Calculated properties

According to GAM, the (100) surface of orthorhombic Pb$_{4}$SnSe$_{5}$ [Immm, No. 71] (slab thickness = 4.3 Å) has an ionization energy of 4.49 eV.

At the r2SCAN level, tetragonal Ti$_{5}$NiGa$_{4}$ [P4/mmm, No. 123] shows a mean atomic volume of 15.0 Å3/atom.

At the r2SCAN level, a neutral Ti-on-Nb antisite in Ti2NbCo3 [Imma] (24-atom cell) shows a mean outward relaxation of the nearest neighbours around the defect of -0.019 angstrom and a maximum host-atom displacement of 0.161 angstrom.

According to MACE-MPA-0 (machine-learned potential), tetragonal Pt$_{3}$Ag$_{2}$ [I4/mmm, No. 139] has a mean atomic volume of 16.4 Å3/atom.

At the PET-OMat-S (machine-learned potential) level, monoclinic Li$_{2}$BaSiSTe$_{3}$ [Cm, No. 8] shows a bulk modulus of 26 GPa.

At the r2SCAN level, a substitutional Hf impurity at the W site in 2H-WSe$_{2}$ (substitution level 1/8) (remark: doubtful: it includes the strain energy of another functional's geometry) shows an energy of substitution of -1.08 eV.

According to AM05, triclinic Zn$_{4}$SnGeSi$_{2}$As$_{8}$ [P1, No. 1] (remark: doubtful: it includes the strain energy of another functional's geometry) has a mixing enthalpy with respect to P1 Zn$_{2}$GeSiAs$_{4}$ and P1 Zn$_{2}$SnSiAs$_{4}$ of 9.964 meV/atom.

According to LAK, the (110) surface of orthorhombic GaAl$_{2}$As$_{3}$ [Cmc2$_{1}$, No. 36] (slab thickness = 12.0 Å) has an E$_{vac}$ − E$_{CBM}$ of 3.60 eV.

At the HSE06 level, CaNb11Au4 [C2] (middle pair) shows a density of states within about 0.4 eV of the Fermi energy of 0.790 states/eV per atom.

At the PBEsol level, a substitutional Ir impurity at the Rh site in tetragonal BaRh$_{2}$P$_{2}$ [I4/mmm, No. 139] (substitution level 1/10) shows a density of states within about 0.4 eV of the Fermi energy of 0.609 states/eV per atom.

According to PBEsol, a (110) film of MnFe3PtPd (about 8 Å thick (on the ordered crystal's own axes), with Ti for the outermost Mn) (remark: doubtful) has a density of states within about 0.2 eV of the Fermi energy of 1.049 states/eV per atom, a spin polarization near E$_{F}$ of -39.79 % and a maximum local spin moment of 2.887 μB.

At the MACE-MPA-0 (machine-learned potential) level, Y2BiTe [R-3m] shows a ΔE$_{f}$ of -1.15 eV atom⁻¹.

At the PBEsol level, I substituting for Br in Na3SmBr6 [R-3] (16.7% I) shows a density of states within about 0.4 eV of the Fermi energy of 0.709 states/eV per atom, a spin polarization near E$_{F}$ of 90.65 %, a M$_{tot}$ per cell of 5 μB and a maximum local spin moment of 5.237 μB.

According to HSE06, triclinic FeCo$_{4}$Pd$_{3}$B$_{8}$ [P1, No. 1] has a calculated electronic band gap of 0.00 eV.

At the LDA level, a (001) thin film of MoRu$_{6}$ (t$_{film}$ ≈ 12 Å, surface ∥ parent {210}_cubic, outermost Ru → Ni) shows a density of states within about 0.2 eV of the Fermi energy of 1.088 states/eV per atom.

According to PBEsol, trigonal TiNb$_{5}$Al$_{2}$C$_{4}$ [P3m1, No. 156] has a density of states within about 0.4 eV of the Fermi energy of 0.316 states/eV per atom.